## Ge vacancy near the interface between SiO<sub>2</sub> and relaxed Si<sub>0.25</sub>Ge<sub>0.75</sub>(001), depth in Si<sub>0.25</sub>Ge<sub>0.75</sub> = 9.0 Å relative to interface 2, first-shell neighbours 3×Ge, 1×Si
HSE06 results
remark: one site in one model; one charge is only metastable; a nearby site is lower; a lower state of another sort isn't counted; not converged with the cell's size; this method missed its lab check
ε(+1/0) − E<sub>VBM</sub>, Si<sub>0.25</sub>Ge<sub>0.75</sub>: -0.18 eV
E<sub>C</sub> − E<sub>t</sub> (+1/0, Si<sub>0.25</sub>Ge<sub>0.75</sub>): 1.01 eV
(+1/0) charge transition level above the VBM of amorphous SiO<sub>2</sub>: 4.18 eV
(+1/0) charge transition level below the CBM of amorphous SiO<sub>2</sub>: 3.29 eV